Calculations on Pt3PdSi4 in Pm (+3.6% shear strain between [001] and [100]) with WC yield an average DOS within approximately ±0.2 eV of the Fermi level of 0.234 states/eV per atom.
Calculations on LaPtSb in P-6m2, no. 187 with DFT (r2SCAN) (remark: without LO-TO splitting) yield a maximum zone-center phonon frequency (no LO-TO splitting) of 184 cm⁻¹.
With DFT-PBEsol, we obtain for Ni3Fe in P2/m, no. 10 a magnetic moment of 1.11 Bohr magnetons per atom. Measurements on Ni3Fe (Cu3Au type, Pm-3m) find a saturation moment per atom of 1.2 μB (ordered, approximate).
With DFT-PBEsol, we obtain for CoAgCu in P3m1 an average DOS within approximately ±0.4 eV of the Fermi level of 0.845 states/eV per atom and a largest atomic spin magnetic moment of 1.640 Bohr magnetons.